Computed values

rhombohedral PtNi2Cu4 [R3m] was studied in r2SCAN, where its D(E) averaged from about 0.4 eV below to about 0.4 eV above E_F equals 0.684 states/eV per atom, its spin polarization P close to the Fermi level equals -36.41 % and its max. atomic spin moment m_s equals 0.379 μ_B.

Within PBEsol, O substituting for P (site 2 of 6) in GaB5P6 [P3m1] (16.7% O) is found to have a D(E) averaged from about 0.4 eV below to about 0.4 eV above E_F of 0.133 states/eV per atom.

Within HSE06, tetragonal BeIn2SiN4 [I-42m] is found to have a unit-cell parameter a of 4.486 angstrom, a c of 9.208 angstrom, a density ρ of 5.784 g/cm³, an average nearest-neighbour interatomic distance of 1.873 angstrom and an average distance d_avg from Si to the 4 nearest atoms of 1.775 angstrom.

the scheelite zirconium germanate(101) surface (13.3 Å thick film) was studied in LDA (remark: doubtful: it includes the strain energy of another functional's geometry), where its surface energy equals 2.03 J/m^2.

Within r²SCAN+rVV10+SOC, Sn substituting for Sb (site 4 of 6) in BiInSb6Te12 [P1] (1 in 12) (remark: doubtful: it includes the strain energy of another functional's geometry) is found to have a ΔE_sub of -0.21 eV.

Within r2SCAN, the (100) surface of Mg4Zr5 [I4/mmm] (9.4 Å film) is found to have an average nearest-neighbour interatomic distance of 3.005 angstrom, a slab thickness between the outermost nuclei of 7.702 angstrom and a min. internuclear distance of 2.849 angstrom.

A film with its surfaces parallel to the (001) planes of Fe3Co4 (t_film ≈ 10 Å, surface ∥ parent {100}_cubic, outermost Co → Pd) was studied in HSE06, where its calculated energy gap equals 0.00 eV.

Within HSE06, the neutral Pt vacancy (next to 4 Fe, 6 Ni and 2 Pt) in orthorhombic Fe2Pt3Ni3 [F222] (cell size N_atoms = 32) (remark: doubtful: the cells may be in different spin or electronic states, so their differences needn't come from the stated change) is found to have a D(E) averaged from about 0.4 eV below to about 0.4 eV above E_F of 0.236 states/eV per atom, a spin polarization P close to the Fermi level of -19.27 % and a M_tot per cell of 44.04 μ_B.

Within MS-PBEl, OsO2Br2 [Fmmm] is found to have a calculated energy gap of 0.00 eV.

Mn2CoO6 [P-31m] was studied in HSE03 (remark: doubtful), where its max. atomic spin moment m_s equals 2.997 μ_B.

Cd replacing Al in tetragonal HfRh4Zn2Al [P4/mmm] (1 of 4 replaced) was studied in HSE06, where its D(E) averaged from about 0.4 eV below to about 0.4 eV above E_F equals 0.207 states/eV per atom.

Within BLYP, N substituting for O (6-fold site) in A-type Y2O3 [P-3m1] (1 in 18) (remark: doubtful: differences from other cells or methods may come from unequal k-meshes, smearings or other settings) is found to have a max. atomic spin moment m_s of 0.796 μ_B.

Within SevenNet-l3i5 (machine-learned potential), the monoclinic Sc3Hf2NbN6(010) surface [C2/m] (4.7 Å thick film) is found to have a surface energy of 2.65 J/m^2.

Within TM, a neutral Zr antisite on the Mo site in trigonal ZrMoSeTe3 [P3m1] (pure-element reservoirs, 24-atom supercell) (remark: doubtful: it includes the strain energy of another functional's geometry) is found to have a formation energy of -1.17 eV.

Within r2SCAN, hexagonal MgYAl [P-62m] is found to have an E_f of -0.38 eV per atom.

Within PBEsol, the (100) surface plane of tetragonal EuHBr (europium hydride bromide) [P4/nmm] (8.1 Å thick film) is found to have a net magnetic moment μ of 2.33 μ_B/atom.

cubic SiC2N4 [Pn-3m] was studied in MACE-MPA-0 (machine-learned potential), where its K_0 equals 113 GPa.

triclinic Cu2ZnSnS3Se [P1] was studied in PBEsol, where its calculated energy gap between occupied and unoccupied states equals 0.056 eV.

tetragonal MoNi2Al [P4/mmm] was studied in MACE-MPA-0 (machine-learned potential), where its E_f equals -0.32 eV per atom.

In4As3Sb [P1] was studied in r2SCAN, where its unit-cell parameter a equals 6.228 angstrom, its cell parameter along the b axis equals 7.607 angstrom and its c equals 11.65 angstrom.

Within optPBE-vdW, tetragonal MgPd3Au12 [P4/mmm] is found to have a D(E) averaged from about 0.4 eV below to about 0.4 eV above E_F of 0.338 states/eV per atom.

Ti2Ta5 [I4/mmm] was studied in EAM (force field), where its volume per atom equals 18.0 Å³/atom.

Within PBEsol, the tetragonal Ti4Nb4Zn(100) surface [I4/mmm] (14.0 Å thick film) is found to have a workfunction of 3.63 eV.

As replacing S (next to 3 Ti) in a sheet of ZrTi2Sn2S10 (1 of 30 replaced) was studied in r²SCAN+rVV10, where its workfunction equals 6.23 eV.